DFT results

NiSi in Pnma, S migration by the interstitial mechanism, at rest S takes a site of Ni and pushes that atom out, at the highest saddle for diffusion in three dimensions, S next to 3 Ni and 3 Si, host Ni displaced off the lattice sites by r2SCAN → nearest S–Ni separation 2.08 angstrom, nearest S–Si separation 2.13 angstrom, off-center displacement of S from the vacancy at the nearest ideal Ni site 1.06 angstrom, S hop length 2.09 angstrom
AlN(0001) with every outermost Al atom capped, 75% by NH₂ and 25% by NH₃, reaction N-H* + HfCp2Me2 → N-Hf(C5H5)Me2* + CpH (HfCp2Me2 = bis(cyclopentadienyl)dimethylhafnium), 1.00 nm² cell, gas at 10 Pa by transition-state theory on r2SCAN+rVV10 (remark: this method missed its lab check on sticking probabilities; crowded by its periodic images; other bonds change too; the polar slab has an unscreened field) → log10 of the site-normalized net reaction rate in s⁻¹ at 150 °C, with competing channels neglected -24.5, log10 of the site-normalized net reaction rate in s⁻¹ at 250 °C, with competing channels neglected -20.1, log10 of the site-normalized net reaction rate in s⁻¹ at 350 °C, with competing channels neglected -17.2, log10 of the site-normalized net reaction rate in s⁻¹ at 450 °C, with competing channels neglected -15.0